Simulation summary

formula & symmetry & system & theory & remark & effective mass of electrons [m₀] \\
\hline
Pb2HfSnO6 & Pmm2 & - & DFT (PBE) & - & 0.43 \\
MgTeO$_4$ & Cmcm, no. 63 & - & DFT-LDA & - & 0.38 \\
ZrSi$_5$N$_8$ & I-4, no. 82 & - & GFN1-xTB (tight binding) & - & 4.13 \\
spinel MgRh2O4 & Fd-3m & -3% uniaxial strain along [001], other dimensions held & DFT (PBEsol) & doubtful & 0.56 \\